Relaxed structures from a DFT study of interstitial Li at the Ga core of the perfect 60° dislocation in GaP (F-43m)

They can include metastable forms and reference structures, such as a clean host or a free molecule. Learned potentials proposed many of the starting structures, and made any amorphous part.

The defect in the dipole's cell (Ga288LiP288, charge -1), relaxed in r2SCAN:
577
Lattice="18.2202 -18.9769 -0.8794 21.7806 18.9769 0.4988 0 0 15.4207" pbc="T T T"
P 23.807 -0.418 -0.214
P 22.113 -3.572 0.003
Ga 17.615 -2.773 -0.013
Ga 24.327 -2.755 0.007
P 20.062 -6.729 0.145
Ga 22.279 -5.938 0.126
P 15.467 -3.613 0.068
P 19.858 -16.212 0.187
Ga 15.5 -15.429 0.237
Ga 22.145 -15.415 0.188
P 22.301 -13.042 0.216
Ga 17.862 -12.257 0.242
Ga 24.573 -12.278 0.235
P 17.903 -9.895 0.244
P 24.623 -9.881 0.213
Ga 20.118 -9.095 0.202
P 26.881 -6.643 0.19
Ga 15.633 -5.961 0.202
P 29.172 -3.269 0.167
P 15.65 -13.069 0.299
Ga 26.877 -9.066 0.253
Ga 29.133 -5.729 0.252
P 10.662 -0.664 0.264
Ga 13.522 -9.13 0.357
P 13.468 -6.801 0.359
Ga 11.186 -2.933 0.384
Ga 31.654 -2.614 0.433
P 11.326 -9.907 0.48
Ga 9.107 -6.137 0.587
P 38.908 -0.424 0.629
P 32.324 -0.321 0.592
Ga 34.595 0.4 0.62
P 6.884 -6.786 0.695
P 9.097 -3.848 0.706
Ga 4.986 -2.752 0.841
P 35.067 2.741 0.793
Ga 29.111 0.78 0.915
Ga 33.11 6.755 0.918
P 5.528 -0.433 1.033
Ga 7.874 0.295 1.043
Ga 1.183 0.418 1.007
Ga 30.873 3.791 0.962
P 30.887 6.094 1.018
P 8.491 2.629 1.107
Ga 28.666 9.877 1.128
P 28.687 3.083 1.232
Ga 10.911 3.318 1.232
P 10.881 5.775 1.213
Ga 26.479 6.836 1.23
P 13.132 9.086 1.233
P 26.451 9.154 1.238
P 24.329 5.949 1.326
Ga 13.125 6.661 1.284
P 19.874 9.075 1.334
Ga 15.389 9.876 1.303
Ga 22.09 9.881 1.313
P 22.148 12.243 1.335
P 15.452 12.267 1.302
Ga 17.723 13.033 1.346
Ga 24.362 13.066 1.299
P 15.62 2.724 1.416
Ga 17.835 3.539 1.448
Ga 24.463 3.594 1.377
P 17.693 5.91 1.365
Ga 19.911 6.708 1.365
P 17.922 15.401 1.401
P 24.538 15.421 1.372
Ga 20.208 16.211 1.413
P 13.862 -0.516 1.498
P 22.308 2.753 1.474
Ga 16.01 0.365 1.597
P 20.507 -0.428 1.689
P 27.151 -0.29 1.723
Ga 22.669 0.403 1.67
P 18.752 -3.58 1.937
Ga 20.939 -2.776 1.902
P 25.572 -3.502 1.974
Ga 14.346 -2.816 1.977
Ga 27.818 -2.596 2.011
Ga 18.786 -15.411 2.122
Ga 21.192 -12.249 2.144
P 21.242 -9.877 2.132
Ga 23.482 -9.089 2.13
P 16.741 -6.751 2.13
P 23.447 -6.708 2.068
Ga 18.931 -5.94 2.065
Ga 25.683 -5.884 2.091
P 16.541 -16.238 2.153
P 18.952 -13.047 2.162
Ga 14.584 -12.259 2.238
P 27.997 -9.914 2.198
Ga 16.802 -9.105 2.176
P 30.265 -6.608 2.206
P 14.608 -9.915 2.27
Ga 12.372 -6.038 2.303
Ga 32.556 -5.877 2.342
P 12.256 -3.719 2.29
Ga 10.227 -9.165 2.43
P 32.713 -3.493 2.385
Ga 31.149 0.643 2.443
P 10.202 -6.86 2.488
Ga 35.059 -2.753 2.451
Ga 5.845 -5.972 2.647
P 35.578 -0.421 2.562
Ga 37.863 0.396 2.563
P 5.935 -3.634 2.744
Ga 8.147 -2.975 2.674
Ga 34.06 3.608 2.73
P 31.864 2.892 2.834
P 34.162 5.945 2.821
P 2.219 -0.402 2.926
P 8.767 -0.709 2.995
Ga 4.508 0.408 2.959
P 5.015 2.748 2.993
Ga 7.366 3.473 3.029
P 7.467 5.872 3.049
Ga 29.805 6.831 2.974
P 29.774 9.141 3.033
Ga 9.751 6.629 3.12
Ga 12.007 9.933 3.138
P 12.172 2.608 3.198
Ga 27.618 3.84 3.155
P 14.302 5.885 3.235
P 27.588 6.132 3.158
P 16.519 9.075 3.239
P 23.182 9.09 3.236
Ga 25.372 9.922 3.18
P 25.411 12.259 3.216
Ga 12.62 0.237 3.316
Li 28.557 1.178 3.328
P 25.554 2.822 3.337
Ga 14.407 3.493 3.304
P 21.033 5.919 3.301
Ga 16.542 6.693 3.279
Ga 23.225 6.734 3.255
Ga 18.76 9.864 3.26
P 18.827 12.234 3.271
Ga 21.067 13.038 3.271
P 21.267 15.4 3.329
Ga 23.514 16.236 3.315
P 18.995 2.745 3.402
Ga 21.182 3.558 3.383
P 17.185 -0.432 3.574
P 23.806 -0.424 3.649
Ga 19.357 0.389 3.578
Ga 25.912 0.476 3.571
Ga 17.615 -2.774 3.843
P 15.466 -3.614 3.924
P 22.116 -3.569 3.86
Ga 24.334 -2.763 3.86
P 19.857 -16.212 4.041
Ga 22.145 -15.415 4.043
P 20.064 -6.728 4
P 26.879 -6.645 4.042
Ga 22.282 -5.937 3.98
P 29.159 -3.284 4.013
Ga 15.49 -15.429 4.088
P 22.3 -13.041 4.071
Ga 17.86 -12.257 4.096
Ga 24.573 -12.278 4.089
P 17.903 -9.895 4.099
P 24.622 -9.881 4.068
Ga 20.118 -9.094 4.057
Ga 26.876 -9.068 4.106
Ga 15.632 -5.962 4.057
Ga 29.13 -5.743 4.1
P 10.664 -0.665 4.12
P 15.644 -13.068 4.152
Ga 13.522 -9.132 4.212
P 13.467 -6.802 4.214
Ga 11.187 -2.935 4.24
P 11.326 -9.91 4.335
Ga 31.609 -2.609 4.297
Ga 9.107 -6.138 4.443
P 32.144 -0.269 4.424
P 38.909 -0.426 4.474
Ga 34.497 0.42 4.47
P 6.885 -6.79 4.551
P 9.097 -3.849 4.561
P 35.045 2.749 4.642
Ga 4.987 -2.753 4.697
Ga 30.918 3.784 4.794
Ga 33.116 6.752 4.771
P 5.531 -0.434 4.887
Ga 7.876 0.294 4.898
Ga 1.184 0.419 4.856
P 30.892 6.086 4.875
P 8.492 2.628 4.961
Ga 28.668 9.873 4.985
P 28.748 3.016 5.054
Ga 10.911 3.317 5.087
P 10.881 5.774 5.067
Ga 13.125 6.66 5.139
Ga 26.482 6.83 5.102
P 13.132 9.086 5.086
P 26.454 9.149 5.098
P 17.692 5.909 5.221
P 24.328 5.953 5.186
Ga 19.91 6.708 5.224
P 19.874 9.074 5.19
Ga 15.389 9.876 5.155
Ga 22.09 9.88 5.171
P 22.148 12.242 5.191
P 15.453 12.267 5.152
Ga 17.725 13.032 5.199
Ga 24.363 13.065 5.16
P 17.924 15.399 5.249
P 24.539 15.42 5.228
P 15.62 2.724 5.272
P 22.302 2.751 5.332
Ga 17.835 3.538 5.306
Ga 24.449 3.602 5.256
Ga 20.209 16.209 5.264
P 13.861 -0.517 5.355
P 20.514 -0.427 5.547
Ga 16.008 0.365 5.455
Ga 22.678 0.404 5.543
P 27.18 -0.315 5.558
P 18.755 -3.578 5.792
P 25.579 -3.502 5.833
Ga 14.345 -2.817 5.833
Ga 20.943 -2.775 5.76
P 23.45 -6.706 5.924
Ga 18.933 -5.938 5.92
Ga 25.688 -5.889 5.947
Ga 27.841 -2.645 5.881
P 16.535 -16.236 6.003
Ga 18.783 -15.411 5.974
P 18.95 -13.046 6.016
Ga 21.192 -12.248 5.998
P 21.243 -9.876 5.987
Ga 16.806 -9.101 6.032
Ga 23.484 -9.089 5.985
P 16.743 -6.748 5.985
Ga 14.595 -12.249 6.096
P 14.612 -9.908 6.126
P 27.998 -9.914 6.052
P 30.266 -6.61 6.058
P 12.256 -3.722 6.146
Ga 29.062 0.899 6.064
Ga 12.37 -6.041 6.159
Ga 32.558 -5.879 6.189
P 32.719 -3.492 6.222
Ga 10.226 -9.171 6.286
P 10.201 -6.865 6.344
Ga 35.067 -2.751 6.297
P 35.566 -0.414 6.38
Ga 37.859 0.398 6.396
Ga 5.845 -5.975 6.503
Ga 8.146 -2.977 6.529
Ga 31.425 0.688 6.494
P 5.934 -3.637 6.6
Ga 34.104 3.635 6.599
P 31.901 2.966 6.715
P 34.173 5.964 6.683
P 2.225 -0.401 6.773
Ga 4.512 0.409 6.81
P 5.017 2.749 6.846
Ga 29.807 6.817 6.834
P 8.765 -0.71 6.851
Ga 7.367 3.473 6.883
P 7.467 5.872 6.903
P 29.773 9.128 6.888
Ga 27.637 3.762 7.011
P 27.605 6.072 6.998
Ga 9.751 6.629 6.974
Ga 12.009 9.931 6.993
Ga 25.375 9.912 7.042
P 12.17 2.607 7.053
P 14.301 5.885 7.09
Ga 16.54 6.692 7.133
Ga 23.226 6.734 7.119
P 16.519 9.073 7.091
P 23.183 9.089 7.095
Ga 18.759 9.863 7.115
P 18.827 12.232 7.123
P 25.412 12.253 7.074
Ga 21.067 13.037 7.125
Ga 12.617 0.235 7.172
P 25.56 2.799 7.186
Ga 14.405 3.493 7.159
Ga 21.186 3.556 7.248
P 21.034 5.918 7.159
P 21.27 15.4 7.18
Ga 23.515 16.239 7.168
P 18.998 2.744 7.26
P 17.188 -0.431 7.43
Ga 19.362 0.389 7.437
P 23.85 -0.418 7.499
Ga 25.983 0.475 7.461
P 22.121 -3.567 7.715
Ga 17.616 -2.773 7.699
Ga 24.34 -2.761 7.723
Ga 22.284 -5.935 7.836
P 15.467 -3.613 7.779
P 19.859 -16.21 7.892
Ga 15.503 -15.425 7.95
Ga 22.146 -15.414 7.895
P 22.301 -13.04 7.925
Ga 24.573 -12.278 7.944
P 24.623 -9.88 7.923
Ga 20.121 -9.092 7.913
P 20.066 -6.725 7.855
P 26.882 -6.646 7.899
Ga 15.632 -5.961 7.913
P 29.176 -3.289 7.881
P 15.65 -13.065 8.01
Ga 17.864 -12.255 7.952
P 17.905 -9.893 7.954
Ga 26.878 -9.07 7.962
Ga 29.138 -5.752 7.959
P 10.662 -0.667 7.976
Ga 13.522 -9.131 8.069
P 13.467 -6.802 8.07
Ga 11.185 -2.937 8.095
P 11.325 -9.909 8.193
Ga 31.648 -2.639 8.153
Ga 9.106 -6.142 8.298
P 38.92 -0.425 8.306
Ga 34.608 0.413 8.345
P 6.883 -6.796 8.405
P 9.096 -3.852 8.417
P 32.311 -0.328 8.363
P 35.063 2.754 8.511
Ga 4.986 -2.752 8.551
Ga 33.115 6.753 8.636
P 5.528 -0.433 8.742
Ga 1.192 0.42 8.7
Ga 30.899 3.788 8.691
P 30.891 6.089 8.743
Ga 7.874 0.294 8.753
P 8.491 2.628 8.816
Ga 28.668 9.865 8.841
P 28.741 2.989 8.911
Ga 10.911 3.317 8.943
P 10.88 5.774 8.923
P 13.132 9.084 8.941
P 26.462 9.115 8.948
P 24.337 5.94 9.04
Ga 13.124 6.659 8.994
Ga 26.504 6.785 8.955
P 19.872 9.075 9.045
Ga 15.389 9.872 9.007
Ga 22.087 9.882 9.026
P 22.147 12.244 9.046
P 15.455 12.262 8.999
Ga 17.726 13.031 9.049
Ga 24.36 13.07 9.011
P 15.618 2.724 9.127
Ga 24.474 3.588 9.123
P 17.691 5.91 9.076
Ga 19.908 6.708 9.079
P 17.93 15.398 9.095
P 24.537 15.424 9.082
Ga 20.215 16.21 9.114
P 13.859 -0.518 9.209
P 22.318 2.747 9.188
Ga 17.834 3.539 9.161
Ga 16.006 0.365 9.309
P 20.53 -0.425 9.398
P 27.171 -0.344 9.431
Ga 22.703 0.399 9.397
P 18.757 -3.577 9.647
Ga 20.945 -2.773 9.615
P 25.577 -3.513 9.692
Ga 14.344 -2.817 9.688
Ga 27.838 -2.655 9.744
Ga 29.113 0.824 9.681
Ga 18.794 -15.408 9.83
P 21.243 -9.876 9.843
Ga 23.484 -9.09 9.841
P 16.743 -6.748 9.84
P 23.448 -6.709 9.779
Ga 18.933 -5.937 9.775
Ga 25.686 -5.895 9.806
P 16.553 -16.233 9.861
P 18.955 -13.044 9.872
Ga 21.195 -12.248 9.854
P 27.997 -9.916 9.909
Ga 16.806 -9.101 9.887
P 30.268 -6.616 9.918
Ga 14.593 -12.252 9.953
P 14.611 -9.91 9.982
Ga 12.369 -6.042 10.015
Ga 32.564 -5.9 10.042
P 12.255 -3.722 10.001
Ga 10.223 -9.172 10.144
P 32.74 -3.523 10.076
P 10.2 -6.866 10.2
Ga 35.087 -2.762 10.152
P 35.661 -0.435 10.233
Ga 37.918 0.397 10.248
Ga 31.42 0.661 10.333
Ga 5.844 -5.974 10.355
Ga 8.145 -2.976 10.383
P 5.933 -3.635 10.453
Ga 34.088 3.627 10.464
P 34.171 5.958 10.543
P 2.218 -0.398 10.629
P 31.888 2.946 10.592
P 8.764 -0.709 10.706
Ga 4.507 0.409 10.665
P 5.015 2.75 10.701
Ga 7.365 3.473 10.738
Ga 29.799 6.815 10.701
P 29.771 9.128 10.746
P 7.466 5.872 10.759
Ga 9.75 6.628 10.83
Ga 12.008 9.928 10.849
P 12.17 2.608 10.909
Ga 27.686 3.706 10.925
P 14.3 5.886 10.945
P 27.612 6.033 10.865
P 16.518 9.075 10.947
P 23.183 9.087 10.945
Ga 25.374 9.914 10.879
P 25.411 12.254 10.92
Ga 12.617 0.236 11.027
P 25.581 2.783 11.05
Ga 14.405 3.494 11.014
P 21.035 5.917 11.01
Ga 16.54 6.693 10.989
Ga 23.228 6.73 10.968
Ga 18.758 9.865 10.97
P 18.825 12.235 10.978
Ga 21.065 13.04 10.98
P 21.267 15.403 11.036
Ga 23.513 16.241 11.023
P 18.999 2.745 11.111
Ga 21.189 3.555 11.097
P 17.188 -0.432 11.28
Ga 19.362 0.389 11.283
Ga 26.013 0.454 11.345
P 23.861 -0.416 11.359
P 15.467 -3.613 11.633
P 22.12 -3.568 11.57
Ga 17.615 -2.773 11.552
Ga 24.338 -2.76 11.581
P 20.065 -6.727 11.71
Ga 22.283 -5.936 11.692
P 29.18 -3.287 11.737
P 19.862 -16.21 11.751
Ga 15.507 -15.425 11.803
Ga 22.147 -15.414 11.753
P 22.302 -13.041 11.781
Ga 17.866 -12.255 11.807
Ga 24.574 -12.278 11.8
P 17.905 -9.893 11.809
P 24.623 -9.881 11.779
Ga 20.12 -9.093 11.768
Ga 26.877 -9.069 11.818
P 26.882 -6.646 11.757
Ga 15.632 -5.962 11.767
Ga 29.138 -5.744 11.816
P 10.661 -0.665 11.831
P 15.653 -13.066 11.865
Ga 13.52 -9.133 11.924
P 13.467 -6.803 11.925
Ga 11.185 -2.935 11.949
P 11.324 -9.913 12.049
Ga 31.665 -2.657 11.995
P 32.421 -0.382 12.125
Ga 9.106 -6.138 12.153
P 38.927 -0.425 12.181
Ga 34.671 0.401 12.168
P 6.883 -6.789 12.259
P 9.096 -3.85 12.271
Ga 4.984 -2.752 12.406
P 35.073 2.749 12.363
Ga 33.106 6.747 12.494
P 5.524 -0.432 12.598
Ga 7.871 0.295 12.608
Ga 1.195 0.42 12.566
Ga 30.866 3.77 12.568
P 30.885 6.077 12.602
P 8.49 2.629 12.672
Ga 28.665 9.874 12.693
Ga 10.91 3.317 12.798
P 10.88 5.774 12.778
Ga 26.489 6.815 12.783
P 13.131 9.085 12.799
P 26.454 9.138 12.789
P 28.735 2.941 12.861
P 17.692 5.911 12.93
P 24.334 5.939 12.889
Ga 13.124 6.66 12.85
Ga 19.911 6.709 12.931
P 19.873 9.076 12.899
Ga 15.389 9.872 12.866
Ga 22.089 9.882 12.878
P 22.146 12.245 12.9
P 15.454 12.261 12.863
Ga 17.725 13.029 12.909
Ga 24.361 13.067 12.864
P 24.536 15.423 12.937
P 15.62 2.725 12.981
P 22.315 2.748 13.037
Ga 17.836 3.539 13.013
Ga 24.475 3.583 12.97
P 17.932 15.396 12.96
Ga 20.216 16.211 12.974
P 13.861 -0.516 13.063
P 20.516 -0.427 13.245
Ga 16.01 0.366 13.162
Ga 22.684 0.398 13.237
P 27.178 -0.344 13.306
P 18.754 -3.578 13.501
P 25.569 -3.518 13.548
Ga 14.346 -2.816 13.542
Ga 20.941 -2.774 13.467
P 23.444 -6.713 13.635
Ga 18.932 -5.938 13.63
Ga 27.825 -2.636 13.589
P 16.549 -16.236 13.718
Ga 18.79 -15.411 13.687
P 18.954 -13.046 13.728
Ga 21.193 -12.25 13.709
P 21.241 -9.879 13.698
Ga 16.805 -9.102 13.742
Ga 23.481 -9.092 13.696
P 16.742 -6.749 13.695
Ga 25.679 -5.895 13.661
Ga 14.592 -12.253 13.806
P 14.611 -9.912 13.836
P 27.997 -9.914 13.765
P 30.265 -6.608 13.777
Ga 29.133 0.767 13.772
Ga 12.371 -6.038 13.869
Ga 32.56 -5.89 13.904
P 12.256 -3.719 13.855
P 32.732 -3.513 13.944
Ga 10.225 -9.165 13.997
Ga 35.078 -2.757 14.01
Ga 31.481 0.592 14.026
P 10.202 -6.86 14.054
P 35.633 -0.43 14.112
Ga 37.897 0.394 14.118
Ga 5.844 -5.972 14.21
Ga 8.145 -2.975 14.239
P 5.933 -3.634 14.309
Ga 34.08 3.619 14.315
P 31.896 2.905 14.431
P 34.173 5.953 14.394
P 2.217 -0.4 14.493
Ga 4.507 0.409 14.525
Ga 29.788 6.834 14.545
P 8.765 -0.708 14.561
P 5.015 2.749 14.559
Ga 7.366 3.473 14.594
P 7.467 5.872 14.615
P 29.772 9.143 14.598
Ga 27.643 3.824 14.728
P 27.577 6.125 14.71
Ga 9.751 6.629 14.686
Ga 12.007 9.933 14.706
Ga 25.375 9.914 14.735
P 12.171 2.609 14.764
P 14.302 5.886 14.8
Ga 16.541 6.694 14.844
Ga 23.229 6.733 14.817
P 16.519 9.076 14.805
P 23.183 9.089 14.799
Ga 18.759 9.865 14.826
P 18.825 12.235 14.837
P 25.411 12.255 14.776
Ga 21.066 13.04 14.837
Ga 12.619 0.237 14.881
P 25.579 2.792 14.897
Ga 14.406 3.494 14.868
Ga 21.187 3.555 14.947
P 21.036 5.918 14.864
P 21.266 15.403 14.896
Ga 23.512 16.239 14.881
P 18.998 2.745 14.966
P 17.188 -0.431 15.136
Ga 19.361 0.389 15.137
Ga 25.953 0.437 15.157
